Simulation summary

- Mn2FeAl (Imm2): r²SCAN energy of the cheapest swap of two unlike atoms 0.33 eV
- Mg5Te3Se2 (#119), elements: metals: r²SCAN (remark: another defect is cheaper) energy of the cheapest swap of two unlike atoms 7.06 eV
- CsGeTaS5 (#2): r²SCAN energy of the cheapest swap of two unlike atoms 1.22 eV
- BiIn2Te (#123): r²SCAN+rVV10 energy of the cheapest swap of two unlike atoms 0.00 eV
- Hf3ZnN (Cmcm): r²SCAN energy of the cheapest swap of two unlike atoms 3.56 eV
- FeLaGe3 (#107): r²SCAN energy of the cheapest swap of two unlike atoms 1.40 eV
- AgAl3As2Te2 (Pm), elements: metals: r²SCAN+rVV10 energy of the cheapest swap of two unlike atoms -0.06 eV
- CuNi12Mn3 (#123): r²SCAN energy of the cheapest swap of two unlike atoms -0.10 eV
- AuFe3N (#221): r²SCAN energy of the cheapest swap of two unlike atoms 2.13 eV
- Ga3Ni8Mn4Ge (#166): r²SCAN energy of the cheapest swap of two unlike atoms 0.01 eV
- Au2Sc7Te2 (#44): r²SCAN energy of the cheapest swap of two unlike atoms 1.28 eV
- Ga4As3P (#215): r²SCAN energy of the cheapest swap of two unlike atoms 2.78 eV
- YIrSi (Pnma): r²SCAN energy of the cheapest swap of two unlike atoms 2.51 eV
- PtLa4Se3 (#65): r²SCAN+rVV10 (remark: another defect is cheaper) energy of the cheapest swap of two unlike atoms 7.09 eV
- BaZrTe3 (Pnma): r²SCAN+rVV10 energy of the cheapest swap of two unlike atoms 3.15 eV
- BeCu2GeS4 (#121): HSE06 energy of the cheapest swap of two unlike atoms 0.23 eV